Calculated properties

## second variant of the (11$\bar{2}$3) grain boundary in ruthenium with sulfur occupying interstice 1
r2SCAN (CP2K, on a learned potential's structure, f shell: True, mesh ang: 28, transmission mesh ang: 130) results
specific resistance: 0.693 fΩ m²

## elimination of CO$_{2}$ from F(H$_{3}$SiO)$_{2}$Si-OCOF
MP2 (Psi4, basis: jun-cc-pV(Q+d)Z) results
energy of reaction: -1.125 eV

## B impurity occupying Si site 3 in atomic plane 1 of an amorphous Ti$_{0.33}$(Si,Ge)0.67 contact to Si$_{0.5}$Ge$_{0.5}$ (sample 4, neighbouring atoms: 2 Ti, 2 Ge and 2 Si)
HSE06 with spin–orbit coupling results
energy of segregation from the bulk: -0.59 eV
ΔSBH for electrons: 0.098 eV

## wide sample 3 of an amorphous Ti$_{0.50}$Si$_{0.50}$ contact on Si with Ga at interstitial site 1 of the film (neighbours: 2 Ti, 6 Si)
r²SCAN results
ΔV (doped − undoped): 19.9 Å^3
energy remaining after the dopant is removed: 0.00077 eV
magnitude of the volume change remaining once the dopant is removed: 0.025 Å^3

## O on Ti(0001) exposed to 10 L O$_{2}$ at 450 K
r2SCAN (VASP) results
differential O adsorption energy at the final coverage: -6.36 eV
average oxygen chemisorption energy: -6.32 eV

## Sb_Ge at the a-Ti$_{0.50}$Ge$_{0.50}$/Ge contact (plane 4, site 1, 4 Ge neighbours, sample 1)
r2SCAN (VASP, relaxed, k points: 4, spin orbit: False) results
energy of segregation from the bulk: -0.32 eV
ΔSBH for electrons: -0.550 eV
ΔV (doped − undoped): 9.12 Å^3

## B substituting for Si on the film side of the interface between Si and amorphous Ti$_{0.33}$Si$_{0.67}$ (sample 3, site 1, 4-fold coordinated by Si)
r²SCAN results
ΔV (doped − undoped): -11.9 Å^3
energy remaining after the dopant is removed: 0.0011 eV
magnitude of the volume change remaining once the dopant is removed: 0.089 Å^3

## elimination of CF$_{3}$COF from F$_{2}$(H$_{3}$SiO)Si-OCF$_{2}$CF$_{3}$
CCSD(T) at the basis limit results
energy barrier: 1.530 eV

## arsenic impurity in a cavity of the amorphous Ni$_{0.50}$Si$_{0.50}$ overlayer at its contact with the silicon substrate (site 2, neighbouring 1 Ni and 6 Si, sample 3)
r²SCAN results
ΔV (doped − undoped): 14.2 Å^3
energy remaining after the dopant is removed: 0.00091 eV
magnitude of the volume change remaining once the dopant is removed: 0.086 Å^3

## P for Si in the film (site 1, with 2 Ti and 4 Si as neighbours) at a contact of amorphous Ti0.50Si0.50 on Si, sample 6
HSE06 with spin–orbit coupling results
energy of segregation from the bulk: -0.58 eV
ΔSBH for electrons: -0.146 eV

## O$_{ads}$ on Ru/Ag(111) capped with one monolayer of Rh (strain = +1.6%)
r2SCAN (VASP, free layers: 3, k points: 12, layers: 6) results
adsorption energy of oxygen at a coverage of 1/4 ML: -2.66 eV
differential E$_{ad}$ of O (θ from 1/4 to 1/2 ML): -1.77 eV
incremental adsorption energy of O from 1/2 to 1 ML coverage: -1.19 eV

## a Σ5 twist (100) grain boundary in Cu with C in hole 1 and S for its tight atom
r²SCAN results
ΔE$_{seg}$ per defect: -0.67 eV
GB excess volume: 0.864 Å